Relaxed structures from a DFT study of Hf on Au's site at the 1/2⟨110⟩ 60° dislocation in Au (Fm-3m)

They can include metastable forms and reference structures, such as a clean host or a free molecule. Learned potentials proposed many of the starting structures, and made any amorphous part.

The defect in the dipole's cell (Au629Hf), relaxed in PBEsol with the first 417 atoms held:
630
Lattice="43.9403 0 -0.7218 1.2405 28.2963 0.7132 0 0 8.6613" pbc="T T T"
Au 25.762 1.048 -0.359
Au 20.598 1.246 -0.286
Au 27.482 3.318 -0.309
Au 22.343 3.484 -0.265
Au 42.462 10.467 -0.264
Au 29.203 5.614 -0.243
Au 34.266 5.583 -0.192
Au 24.117 5.735 -0.234
Au 30.933 7.942 -0.177
Au 25.957 8.037 -0.189
Au 40.888 8.031 -0.162
Au 37.557 10.347 -0.157
Au 39.33 5.637 -0.109
Au 35.922 7.942 -0.146
Au 32.637 10.303 -0.128
Au 27.719 10.375 -0.126
Au 29.42 12.727 -0.066
Au 24.541 12.894 -0.036
Au 26.217 15.231 0.034
Au 21.354 15.452 0.074
Au 23.052 17.79 0.144
Au 24.841 20.127 0.2
Au 19.93 20.302 0.224
Au 3.418 10.666 0.269
Au 21.758 22.606 0.272
Au 23.527 24.86 0.304
Au 25.272 27.098 0.326
Au 1.867 8.208 0.388
Au 20.11 27.293 0.397
Au 0.494 5.775 0.713
Au 2.457 1.239 0.805
Au 4.097 3.591 0.917
Au 23.183 1.144 1.118
Au 7.662 1.351 1.085
Au 18.012 1.334 1.193
Au 12.848 1.4 1.218
Au 24.919 3.391 1.15
Au 19.751 3.582 1.217
Au 31.735 5.588 1.218
Au 26.666 5.664 1.198
Au 21.545 5.822 1.233
Au 5.761 5.899 1.224
Au 43.357 8.107 1.224
Au 40.011 10.398 1.245
Au 9.334 3.659 1.262
Au 14.542 3.7 1.284
Au 16.305 5.97 1.303
Au 33.429 7.931 1.283
Au 28.44 7.978 1.257
Au 38.409 7.977 1.301
Au 23.492 8.119 1.263
Au 18.646 8.322 1.307
Au 30.175 10.324 1.317
Au 35.1 10.313 1.308
Au 25.274 10.454 1.323
Au 41.872 5.698 1.374
Au 11.007 5.981 1.366
Au 9.122 8.33 1.445
Au 13.89 8.419 1.369
Au 20.42 10.669 1.357
Au 15.572 10.831 1.417
Au 26.977 12.796 1.392
Au 22.11 13.006 1.426
Au 10.721 10.801 1.496
Au 12.356 13.234 1.533
Au 17.24 13.196 1.471
Au 23.786 15.341 1.499
Au 18.917 15.545 1.533
Au 5.866 10.718 1.619
Au 7.485 13.149 1.627
Au 9.132 15.587 1.625
Au 14.023 15.634 1.564
Au 25.477 17.678 1.568
Au 20.619 17.889 1.6
Au 10.79 18.008 1.618
Au 15.715 18.008 1.606
Au 7.477 20.34 1.625
Au 12.456 20.394 1.639
Au 9.081 22.722 1.625
Au 5.604 24.982 1.56
Au 7.237 27.334 1.633
Au 4.296 8.295 1.67
Au 4.246 15.476 1.737
Au 5.88 17.917 1.686
Au 22.399 20.224 1.661
Au 17.445 20.357 1.665
Au 24.326 22.521 1.693
Au 14.144 22.739 1.703
Au 19.211 22.674 1.725
Au 26.117 24.762 1.71
Au 10.732 25.063 1.705
Au 0.971 10.565 1.813
Au 2.598 13.026 1.765
Au 20.953 24.951 1.775
Au 15.841 25.058 1.786
Au 22.688 27.201 1.808
Au 12.407 27.382 1.825
Au 17.54 27.356 1.858
Au 1.488 3.501 2.22
Au 3.093 5.848 2.314
Au 5.052 1.319 2.366
Au 25.762 1.048 2.528
Au 20.598 1.246 2.601
Au 10.262 1.38 2.627
Au 27.482 3.318 2.578
Au 22.343 3.484 2.622
Au 6.723 3.623 2.591
Au 29.203 5.614 2.644
Au 42.462 10.467 2.623
Au 15.429 1.388 2.66
Au 11.938 3.695 2.737
Au 17.148 3.66 2.698
Au 34.266 5.583 2.695
Au 24.117 5.735 2.653
Au 18.942 5.908 2.709
Au 30.933 7.942 2.711
Au 35.922 7.942 2.741
Au 25.957 8.037 2.698
Au 40.888 8.031 2.725
Au 21.054 8.219 2.725
Au 37.557 10.347 2.73
Au 39.33 5.637 2.779
Au 8.383 5.939 2.796
Au 13.651 5.997 2.784
Au 11.514 8.386 2.846
Au 16.263 8.397 2.781
Au 32.637 10.303 2.759
Au 27.719 10.375 2.761
Au 22.843 10.556 2.78
Au 17.998 10.77 2.828
Au 29.42 12.727 2.821
Au 13.146 10.839 2.897
Au 24.541 12.894 2.851
Au 19.678 13.114 2.891
Au 14.798 13.238 2.943
Au 26.217 15.231 2.922
Au 6.713 8.3 2.967
Au 8.297 10.752 2.992
Au 9.92 13.196 3.019
Au 21.354 15.452 2.961
Au 11.576 15.624 3.033
Au 16.472 15.608 2.99
Au 23.052 17.79 3.031
Au 18.173 17.963 3.049
Au 6.548 22.679 3.028
Au 4.653 27.264 2.984
Au 5.044 13.1 3.134
Au 6.69 15.538 3.118
Au 8.333 17.971 3.086
Au 13.252 18.023 3.052
Au 24.841 20.127 3.087
Au 4.998 20.283 3.091
Au 19.93 20.302 3.111
Au 9.963 20.378 3.069
Au 14.952 20.387 3.098
Au 11.613 22.74 3.112
Au 8.168 25.039 3.072
Au 3.418 10.666 3.156
Au 21.758 22.606 3.159
Au 16.676 22.719 3.165
Au 23.527 24.86 3.191
Au 18.393 25.019 3.232
Au 13.289 25.069 3.204
Au 25.272 27.098 3.213
Au 9.827 27.364 3.191
Au 1.867 8.208 3.275
Au 20.11 27.293 3.284
Au 14.975 27.384 3.3
Au 0.494 5.775 3.6
Au 2.457 1.239 3.692
Au 4.097 3.591 3.804
Au 23.183 1.144 4.005
Au 7.662 1.351 3.972
Au 24.919 3.391 4.037
Au 18.012 1.334 4.08
Au 12.848 1.4 4.105
Au 19.751 3.582 4.104
Au 9.334 3.659 4.149
Au 31.735 5.588 4.105
Au 26.666 5.664 4.085
Au 21.545 5.822 4.12
Au 5.761 5.899 4.111
Au 28.44 7.978 4.144
Au 43.357 8.107 4.111
Au 40.011 10.398 4.132
Au 14.542 3.7 4.171
Au 16.305 5.97 4.191
Au 33.429 7.931 4.17
Au 38.409 7.977 4.188
Au 23.492 8.119 4.15
Au 18.646 8.322 4.194
Au 30.175 10.324 4.204
Au 35.1 10.313 4.195
Au 25.274 10.454 4.21
Au 20.42 10.669 4.245
Au 41.872 5.698 4.261
Au 11.007 5.981 4.253
Au 9.122 8.33 4.332
Au 13.89 8.419 4.257
Au 15.572 10.831 4.304
Au 26.977 12.796 4.279
Au 22.11 13.006 4.313
Au 10.721 10.801 4.383
Au 12.356 13.234 4.42
Au 17.24 13.196 4.358
Au 23.786 15.341 4.386
Au 18.917 15.545 4.42
Au 5.604 24.982 4.447
Au 5.866 10.718 4.506
Au 7.485 13.149 4.514
Au 9.132 15.587 4.512
Au 14.023 15.634 4.451
Au 25.477 17.678 4.455
Au 20.619 17.889 4.487
Au 10.79 18.008 4.505
Au 15.715 18.008 4.493
Au 22.399 20.224 4.548
Au 7.477 20.34 4.512
Au 12.456 20.394 4.526
Au 9.081 22.722 4.512
Au 7.237 27.334 4.52
Au 4.296 8.295 4.557
Au 4.246 15.476 4.624
Au 5.88 17.917 4.573
Au 17.445 20.357 4.552
Au 24.326 22.521 4.58
Au 14.144 22.739 4.59
Au 19.211 22.674 4.612
Au 26.117 24.762 4.597
Au 10.732 25.063 4.592
Au 0.971 10.565 4.7
Au 2.598 13.026 4.652
Au 20.953 24.951 4.662
Au 15.841 25.058 4.673
Au 22.688 27.201 4.695
Au 12.407 27.382 4.712
Au 17.54 27.356 4.746
Au 1.488 3.501 5.107
Au 3.093 5.848 5.201
Au 5.052 1.319 5.253
Au 25.762 1.048 5.415
Au 20.598 1.246 5.488
Au 10.262 1.38 5.514
Au 15.429 1.388 5.547
Au 27.482 3.318 5.465
Au 22.343 3.484 5.51
Au 6.723 3.623 5.478
Au 29.203 5.614 5.531
Au 24.117 5.735 5.54
Au 42.462 10.467 5.51
Au 11.938 3.695 5.624
Au 17.148 3.66 5.586
Au 34.266 5.583 5.582
Au 18.942 5.908 5.596
Au 30.933 7.942 5.598
Au 35.922 7.942 5.628
Au 25.957 8.037 5.586
Au 40.888 8.031 5.612
Au 21.054 8.219 5.612
Au 32.637 10.303 5.647
Au 37.557 10.347 5.617
Au 27.719 10.375 5.648
Au 39.33 5.637 5.666
Au 8.383 5.94 5.683
Au 13.651 5.997 5.671
Au 11.514 8.386 5.733
Au 16.263 8.397 5.668
Au 22.843 10.556 5.667
Au 17.998 10.77 5.715
Au 29.42 12.727 5.709
Au 24.541 12.894 5.738
Au 13.145 10.839 5.784
Au 19.678 13.114 5.778
Au 14.798 13.238 5.83
Au 26.217 15.231 5.809
Au 21.354 15.452 5.848
Au 6.713 8.3 5.855
Au 8.297 10.752 5.879
Au 9.92 13.196 5.906
Au 11.576 15.624 5.92
Au 16.472 15.608 5.877
Au 23.052 17.79 5.918
Au 13.252 18.023 5.939
Au 18.173 17.963 5.936
Au 6.548 22.679 5.916
Au 4.653 27.264 5.871
Au 3.418 10.666 6.043
Au 5.044 13.1 6.021
Au 6.69 15.538 6.005
Au 8.333 17.971 5.973
Au 24.841 20.127 5.974
Au 4.998 20.283 5.978
Au 19.93 20.302 5.998
Au 9.963 20.378 5.956
Au 14.952 20.387 5.985
Au 21.758 22.606 6.046
Au 11.613 22.74 5.999
Au 8.168 25.039 5.959
Au 16.676 22.719 6.052
Au 23.527 24.86 6.078
Au 18.393 25.019 6.119
Au 13.289 25.069 6.091
Au 25.272 27.098 6.1
Au 9.827 27.364 6.078
Au 1.867 8.208 6.162
Au 20.11 27.293 6.171
Au 14.975 27.384 6.187
Au 0.494 5.775 6.487
Au 2.457 1.239 6.579
Au 4.097 3.591 6.692
Au 23.183 1.144 6.893
Au 7.662 1.351 6.859
Au 24.919 3.391 6.925
Au 18.012 1.334 6.968
Au 12.848 1.4 6.992
Au 19.751 3.582 6.991
Au 9.334 3.659 7.037
Au 31.735 5.588 6.992
Au 26.666 5.664 6.973
Au 21.545 5.822 7.007
Au 5.761 5.899 6.998
Au 28.44 7.978 7.031
Au 23.492 8.119 7.038
Au 43.357 8.107 6.999
Au 40.011 10.398 7.019
Au 14.542 3.7 7.058
Au 41.872 5.698 7.149
Au 11.007 5.981 7.14
Au 16.305 5.97 7.078
Au 33.429 7.931 7.057
Au 38.409 7.977 7.075
Au 18.646 8.322 7.081
Au 13.89 8.419 7.144
Au 30.175 10.324 7.091
Au 35.1 10.313 7.083
Au 25.274 10.454 7.098
Au 20.42 10.669 7.131
Au 9.122 8.33 7.219
Au 15.572 10.831 7.191
Au 26.977 12.796 7.167
Au 22.11 13.006 7.2
Au 17.24 13.196 7.245
Au 10.721 10.801 7.27
Au 12.356 13.234 7.307
Au 23.786 15.341 7.274
Au 18.917 15.545 7.307
Au 14.023 15.634 7.338
Au 25.477 17.678 7.343
Au 5.604 24.982 7.334
Au 4.296 8.295 7.444
Au 5.866 10.718 7.393
Au 7.485 13.149 7.402
Au 9.132 15.587 7.399
Au 20.619 17.889 7.374
Au 10.79 18.008 7.392
Au 15.715 18.008 7.38
Au 22.399 20.224 7.435
Au 7.477 20.34 7.399
Au 12.456 20.394 7.413
Au 17.445 20.357 7.439
Au 9.081 22.722 7.399
Au 7.237 27.334 7.407
Au 2.598 13.026 7.539
Au 4.246 15.476 7.511
Au 5.88 17.917 7.461
Au 24.326 22.521 7.468
Au 14.144 22.739 7.477
Au 19.211 22.674 7.499
Au 26.117 24.762 7.485
Au 20.953 24.951 7.549
Au 10.732 25.063 7.479
Au 0.971 10.565 7.586
Au 15.841 25.058 7.56
Au 22.688 27.201 7.582
Au 12.407 27.382 7.599
Au 17.54 27.356 7.633
Au 1.488 3.502 7.994
Au 5.052 1.319 8.14
Au 3.093 5.848 8.088
Au 10.262 1.38 8.401
Au 15.429 1.388 8.434
Au 6.723 3.623 8.365
Au 11.938 3.695 8.511
Au 17.148 3.66 8.472
Au 18.942 5.908 8.483
Au 21.054 8.219 8.499
Au 8.383 5.939 8.569
Au 13.651 5.997 8.558
Au 11.514 8.386 8.62
Au 16.263 8.397 8.555
Au 22.843 10.556 8.554
Au 17.998 10.77 8.602
Au 6.713 8.3 8.741
Au 13.146 10.839 8.671
Au 19.678 13.114 8.665
Au 14.798 13.238 8.717
Au 8.297 10.752 8.766
Au 9.92 13.196 8.793
Au 11.576 15.624 8.807
Au 16.472 15.608 8.764
Au 13.252 18.023 8.826
Au 18.173 17.963 8.823
Au 9.963 20.378 8.843
Au 6.548 22.679 8.802
Au 8.168 25.039 8.846
Au 4.653 27.264 8.757
Au 5.044 13.1 8.908
Au 6.69 15.538 8.892
Au 8.333 17.971 8.86
Au 4.998 20.283 8.865
Au 14.952 20.387 8.872
Au 11.613 22.74 8.886
Au 16.676 22.719 8.939
Au 18.393 25.019 9.006
Au 13.289 25.069 8.977
Au 9.827 27.364 8.965
Au 14.975 27.384 9.074
Au 30.896 0.943 -0.376
Au 36.044 0.963 -0.277
Au 32.585 3.255 -0.284
Au 44.095 12.922 -0.321
Au 37.707 3.282 -0.155
Au 39.203 12.777 -0.186
Au 40.849 15.21 -0.199
Au 42.471 17.648 -0.219
Au 41.233 1.062 -0.068
Au 34.317 12.697 -0.105
Au 35.973 15.117 -0.089
Au 37.597 17.559 -0.059
Au 42.848 3.417 -0.024
Au 31.094 15.094 -0.015
Au 32.749 17.485 0.032
Au 39.175 20.025 -0.026
Au 27.898 17.572 0.099
Au 29.632 19.939 0.149
Au 34.37 19.924 0.088
Au 32.217 22.328 0.148
Au 26.924 22.434 0.219
Hf 37.494 22.359 0.151
Au 33.914 24.628 0.194
Au 28.719 24.678 0.23
Au 39.132 24.696 0.307
Au 30.443 26.943 0.268
Au 35.607 26.942 0.292
Au 1.8 15.387 0.369
Au 40.833 27.013 0.544
Au 42.762 22.466 0.572
Au 44.381 24.809 0.689
Au 33.465 0.944 1.093
Au 28.332 0.977 1.067
Au 30.033 3.272 1.136
Au 35.142 3.263 1.212
Au 41.649 12.837 1.197
Au 43.295 15.285 1.17
Au 38.638 0.986 1.279
Au 36.799 5.598 1.295
Au 36.76 12.729 1.305
Au 38.41 15.161 1.305
Au 40.028 17.59 1.316
Au 41.597 20.018 1.277
Au 43.807 1.141 1.448
Au 40.271 3.334 1.357
Au 31.867 12.691 1.362
Au 33.533 15.082 1.396
Au 35.172 17.505 1.439
Au 28.653 15.141 1.455
Au 30.322 17.502 1.512
Au 36.767 19.987 1.497
Au 4.003 22.616 1.544
Au 2.066 27.17 1.467
Au 32.001 19.907 1.564
Au 27.25 20.023 1.621
Au 34.898 22.338 1.557
Au 29.552 22.364 1.627
Au 31.324 24.626 1.647
Au 36.549 24.652 1.647
Au 2.532 20.203 1.71
Au 40.056 22.406 1.659
Au 33.023 26.925 1.709
Au 27.858 27.005 1.734
Au 0.979 17.744 1.845
Au 38.211 26.977 1.825
Au 41.768 24.723 1.977
Au 43.415 27.074 2.106
Au 30.896 0.945 2.51
Au 36.042 0.962 2.608
Au 32.582 3.263 2.599
Au 44.094 12.923 2.567
Au 44.025 20.1 2.552
Au 37.707 3.28 2.731
Au 39.204 12.773 2.7
Au 40.851 15.208 2.69
Au 42.472 17.646 2.669
Au 41.219 1.05 2.819
Au 34.315 12.696 2.783
Au 35.974 15.115 2.8
Au 37.597 17.546 2.832
Au 42.843 3.41 2.863
Au 31.095 15.093 2.872
Au 32.748 17.485 2.92
Au 39.176 20 2.874
Au 1.438 22.538 2.916
Au 3.031 24.902 2.938
Au 27.898 17.572 2.986
Au 29.633 19.939 3.038
Au 34.374 19.93 2.979
Au 32.207 22.332 3.036
Au 37.483 22.377 3.013
Au 26.919 22.434 3.105
Au 33.932 24.629 3.079
Au 28.719 24.678 3.117
Au 3.427 17.845 3.198
Au 39.154 24.702 3.212
Au 30.441 26.944 3.155
Au 35.602 26.953 3.182
Au 1.8 15.388 3.256
Au 40.819 26.998 3.429
Au 42.775 22.468 3.455
Au 44.388 24.811 3.574
Au 28.331 0.979 3.954
Au 33.455 0.963 3.979
Au 30.034 3.274 4.024
Au 35.143 3.261 4.099
Au 41.65 12.832 4.084
Au 43.295 15.287 4.057
Au 38.635 0.984 4.167
Au 40.271 3.333 4.244
Au 36.799 5.598 4.182
Au 31.868 12.694 4.25
Au 36.761 12.729 4.193
Au 38.414 15.151 4.194
Au 40.027 17.592 4.205
Au 41.602 20.019 4.164
Au 43.807 1.141 4.335
Au 28.654 15.142 4.342
Au 33.536 15.089 4.283
Au 35.176 17.515 4.323
Au 30.323 17.503 4.4
Au 36.76 19.984 4.389
Au 4.011 22.616 4.428
Au 2.067 27.172 4.353
Au 32.007 19.912 4.452
Au 27.248 20.022 4.507
Au 34.852 22.34 4.455
Au 29.545 22.366 4.514
Au 31.326 24.628 4.533
Au 36.524 24.668 4.547
Au 2.531 20.204 4.596
Au 40.123 22.415 4.56
Au 33.022 26.929 4.595
Au 27.857 27.006 4.621
Au 0.98 17.746 4.734
Au 38.2 26.976 4.71
Au 41.783 24.726 4.865
Au 43.417 27.076 4.993
Au 30.895 0.944 5.398
Au 44.029 20.103 5.441
Au 36.043 0.962 5.496
Au 32.583 3.26 5.494
Au 44.094 12.925 5.453
Au 37.707 3.281 5.618
Au 39.205 12.772 5.591
Au 40.852 15.209 5.573
Au 42.474 17.649 5.557
Au 41.222 1.053 5.705
Au 42.844 3.412 5.749
Au 34.315 12.696 5.67
Au 35.973 15.117 5.687
Au 37.598 17.556 5.714
Au 39.183 20.009 5.738
Au 31.095 15.093 5.759
Au 32.75 17.486 5.808
Au 1.452 22.54 5.799
Au 3.033 24.903 5.827
Au 27.898 17.571 5.872
Au 29.633 19.94 5.921
Au 34.378 19.932 5.869
Au 32.214 22.333 5.924
Au 37.506 22.389 5.933
Au 26.921 22.435 5.994
Au 33.932 24.631 5.969
Au 28.719 24.679 6.005
Au 30.441 26.944 6.042
Au 1.8 15.388 6.143
Au 3.429 17.845 6.086
Au 39.161 24.711 6.073
Au 35.599 26.958 6.061
Au 42.786 22.471 6.344
Au 40.824 27.004 6.316
Au 44.386 24.812 6.461
Au 28.332 0.978 6.841
Au 33.465 0.943 6.868
Au 30.034 3.272 6.911
Au 43.295 15.286 6.945
Au 35.142 3.262 6.987
Au 41.649 12.837 6.971
Au 38.638 0.988 7.054
Au 40.271 3.333 7.131
Au 36.799 5.598 7.069
Au 31.867 12.691 7.137
Au 36.76 12.728 7.079
Au 38.409 15.164 7.078
Au 40.031 17.593 7.09
Au 41.598 20.031 7.051
Au 43.808 1.142 7.222
Au 28.653 15.141 7.229
Au 33.534 15.084 7.17
Au 35.174 17.511 7.208
Au 2.068 27.172 7.241
Au 30.321 17.502 7.285
Au 31.999 19.907 7.337
Au 36.775 20.003 7.278
Au 4.005 22.617 7.319
Au 27.25 20.022 7.393
Au 34.914 22.347 7.351
Au 29.555 22.364 7.4
Au 31.324 24.627 7.419
Au 36.558 24.657 7.445
Au 2.534 20.204 7.485
Au 40.082 22.426 7.452
Au 33.022 26.926 7.482
Au 27.859 27.006 7.508
Au 0.981 17.745 7.621
Au 38.211 26.984 7.598
Au 41.776 24.731 7.756
Au 43.42 27.077 7.88
Au 44.027 20.103 8.327
Au 1.438 22.539 8.69
Au 3.029 24.902 8.714
Au 3.429 17.844 8.973
